DFT results

cadmium(II) telluride (F-43m, #216), Hg substituting for Cd at the (111) coherent twin boundary, rotational twin, charge state 0 | PBEsol on r2SCAN geometries (remark: not checked against measurements) | E_seg at the site nearest the fault plane, negative for binding: 0.002 eV | E_seg at the most stable site near the fault, negative for binding: 0.001 eV
Cu (Fm-3m), Nb on Cu's site at the top of the slip by 1/2[1-10] on (110) | PBEsol on r2SCAN geometries (remark: not checked against measurements; the reference site may not be converged) | E_seg at the site nearest the fault plane, negative for binding: -0.049 eV | E_seg at the most stable site near the fault, negative for binding: -0.159 eV
substitutional C on the Ta site 0.6 Å below the N-terminated ε-TaN(10-11) surface, carbon relaxes away from the ideal site | RPBE on rescaled rev-vdW-DF2 geometries (remark: the same calculation in rev-vdW-DF2 missed its lab check on pure metals; reference state: metastable, as a structure with a displaced host atom lies over 1 eV lower) | segregation energy ΔE_seg referenced to a like site 3.7 Å beneath the surface (negative values favour this site): -4.53 eV
ZnO (P63mc), Te on O's site at the I1 stacking fault on (0001), charge 0 | HSE06 on r2SCAN geometries (remark: not checked against measurements) | E_seg at the site nearest the fault plane, negative for binding: -0.094 eV | E_seg at the most stable site near the fault, negative for binding: -0.111 eV
BAs (F-43m), Ge on As's site at the coherent twin boundary on (111), a rotation twin, charge -1 | r2SCAN (VASP) (remark: not checked against measurements; uncertain by about 0.005 eV from the potential step across the fault) | dopant segregation energy at the site closest to the fault plane, taken from the side of the polar fault with the lower dopant energy, negative values meaning segregation is favored: -0.013 eV
aluminium (Fm-3m, #225), Be substituting for Al at the (111) coherent twin boundary | RPBE on rescaled r2SCAN geometries (VASP) (remark: not checked against measurements) | E_seg at the site nearest the fault plane, negative for binding: 0.040 eV | E_seg at the most stable site near the fault, negative for binding: -0.011 eV
iridium (Fm-3m, #225), Se_Ir at the ISF on the (111) plane | RPBE on r2SCAN geometries (remark: not checked against measurements; a lower structure may be missing) | E_seg at the site nearest the fault plane, negative for binding: -0.369 eV
aluminium nitride (P63mc, #186), S substituting for N at the I1 intrinsic stacking fault on (0001), charge state +1 | HSE06 on r2SCAN geometries (remark: not checked against measurements) | dopant segregation energy at the site closest to the fault plane, taken from the side of the polar fault with the lower dopant energy, negative values meaning segregation is favored: 0.007 eV | minimum segregation energy over sites near the planar fault, for the side of the polar fault on which the defect has the lower energy, negative if bound to the fault: -0.031 eV